α-cristobalite SiO2(101) at a hydroxyl coverage of 4.9 nm⁻² (one OH per silanol Si), reaction O-H* + GeH4 → O-GeH3* + H2 (first ligand exchange), computational cell spanning 1.63 nm^2 by transition-state theory on rev-vdW-DF2//r2SCAN+rVV10 (remark: r2SCAN+rVV10 missed its lab check on barriers) -> log10 surface reaction rate constant (s⁻¹, from the adsorbed state, 300 °C) -4.2
Ge(111) with a monolayer of H (one on each outermost Ge atom), etch step (*Ge)SiHF2 → *GeH + SiF2(g) (SiF2 leaving), lateral cell size: 1.25 nm² by transition-state theory on r2SCAN+rVV10 (remark: this method missed its lab check on barriers) -> log (base 10) of the elementary rate constant for barrier crossing, in 1/s, at a temperature of 25 °C -26.8, log (base 10) of the elementary rate constant for barrier crossing, in 1/s, at a temperature of 250 °C -9.7, log (base 10) of the elementary rate constant for barrier crossing, in 1/s, at a temperature of 600 °C -0.5
β-Si3N4(0001) functionalized with 6.0 NH2 and 6.0 NH per square nanometer, reaction N-H* + SiH3Me → N-SiH2Me* + H2 (first ligand exchange), computational cell spanning 1.50 nm^2 by transition-state theory on HSE06-D3(BJ)//r2SCAN+rVV10 (remark: r2SCAN+rVV10 missed its lab check on barriers) -> log10 surface reaction rate constant (s⁻¹, from the adsorbed state, 300 °C) -0.3, log10 surface reaction rate constant (s⁻¹, from the adsorbed state, 400 °C) 1.4